Q: What does r²SCAN give for diffusion of the pair of substitutional Cl and a vacancy on Si sites along the (211) twin boundary in C11b WSi2 (remark: not checked against measurements)?
A: The ΔE_seg (reference: same defect in bulk WSi2, negative = segregation favored) is -1.85 eV.

Q: What does r²SCAN give for diffusion of the Si self-interstitial along the coincidence interface of tetragonal WSi2(110) with N-terminated TiN(111) (commensurate 4:9 interface supercell, rotated 0.2°, TiN strained 1.2%/0.4%) (remark: this method missed its lab check; an idealized interface)?
A: The ΔE_seg (reference: same defect in bulk WSi2, negative = segregation favored) is -5.88 eV.